## amorphous In-Ga-Zn oxide (In:Ga:Zn = 2:1:2), O atom (bonded to 1 In, 1 Ga and 1 Zn; 1.80 Å from the defect) at interstitial H (charge -1; as a hydroxyl; nearest metals Zn at 2.4 Å, In at 2.5 Å, Zn at 2.6 Å, Zn at 3.0 Å and In at 3.0 Å)
r2SCAN results
remark: such values missed their lab check; a learned potential made the glass; it may ionize in a larger cell; metals trap two of the electrons, and in HSE06 such forms are almost never as stable as charge +1; includes a lasting rearrangement of the glass
¹⁷O QCC (C_Q): 3.73 MHz
EFG tensor asymmetry: 0.28

## amorphous In-Ga-Zn-O (In:Ga:Zn = 5:1:6), O atom (bonded to 1 In and 2 Zn; to 1 In and 3 Zn without the defect; 2.69 Å from the defect) at an O vacancy holding one H (charge +1; as H on metal; the missing O was bonded to 2 In and 1 Ga; nearest metals Ga at 1.8 Å, In at 2.5 Å, In at 2.5 Å, Zn at 3.2 Å and In at 3.6 Å)
r2SCAN results
remark: such values missed their lab check; a learned potential made the glass
¹⁷O QCC (C_Q): 4.55 MHz
EFG tensor asymmetry: 0.88

## amorphous gallium-zinc oxide (1:1 Ga:Zn), O atom (bonded to 2 Ga and 2 Zn; 3.38 Å from the defect) at an O vacancy holding two H (charge +2; as one H on metal and a hydroxyl; the missing O was bonded to 2 Ga and 1 Zn; nearest metals Ga at 1.5 Å, Zn at 2.4 Å, Ga at 2.5 Å, Zn at 3.1 Å and Zn at 3.3 Å)
r2SCAN results
remark: such values missed their lab check; a learned potential made the glass; the sign means little, as η is near 1
¹⁷O QCC (C_Q): -1.93 MHz
EFG tensor asymmetry: 0.98

## amorphous Ga-Zn oxide (Ga:Zn = 5:1), O atom (bonded to 3 Ga; 2.99 Å from the defect) at an O vacancy (charge 0; the missing O was bonded to 3 Ga; nearest metals Ga at 1.5 Å, Ga at 1.5 Å, Ga at 2.0 Å, Ga at 3.2 Å and Zn at 3.3 Å)
LAK on r2SCAN geometries results
remark: such values missed their lab check; a learned potential made the glass
¹⁷O QCC (C_Q): 4.03 MHz

## amorphous gallium-zinc oxide (1:5 Ga:Zn), O atom (bonded to 1 Ga and 3 Zn; 2.83 Å from the defect) at an O vacancy (charge 0; the missing O was bonded to 2 Ga and 1 Zn; nearest metals Ga at 1.5 Å, Ga at 1.5 Å, Zn at 2.1 Å, Zn at 3.0 Å and Zn at 3.4 Å)
HSE06 on r2SCAN geometries results
remark: such values missed their lab check; a learned potential made the glass
¹⁷O QCC (C_Q): -2.27 MHz

## amorphous In-Ga-Zn oxide (In:Ga:Zn = 1:1:4), O atom (bonded to 4 Zn; 2.80 Å from the defect) at an O vacancy holding one H (charge -1; as H on metal; the missing O was bonded to 1 In and 2 Zn; nearest metals Zn at 1.6 Å, Zn at 1.8 Å, In at 1.8 Å, In at 2.8 Å and Zn at 2.8 Å)
LAK on r2SCAN geometries results
remark: such values missed their lab check; a learned potential made the glass; metals trap two of the electrons, and in HSE06 such forms are almost never as stable as charge +1
¹⁷O QCC (C_Q): -3.09 MHz

## amorphous indium-gallium oxide (1:2 In:Ga), O atom (bonded to 1 In and 2 Ga at 1.84 to 2.11 Å), non-defective cell, melt-quench realization 5
r2SCAN results
remark: such values missed their lab check; a learned potential made the glass
¹⁷O QCC (C_Q): 4.35 MHz
EFG tensor asymmetry: 0.37

## amorphous In-Ga-Zn-O (In:Ga:Zn = 1:3:6), O atom (bonded to 2 Ga and 1 Zn at 1.85 to 1.96 Å), non-defective cell, melt-quench realization 8
HSE06 on r2SCAN geometries results
remark: such values missed their lab check; a learned potential made the glass
¹⁷O QCC (C_Q): 5.14 MHz